BaHfSb2O8 (C2/m) (+1.5% biaxial strain in the (001) plane, other dimensions held) was studied in LMBJ, where its theoretical min. direct gap equals 4.834 eV.
GaAl4BP6 (Cm) (+3% uniaxial strain along [010], other dimensions held) was studied in evGW0@r²SCAN, where its theoretical min. direct gap equals 2.011 eV.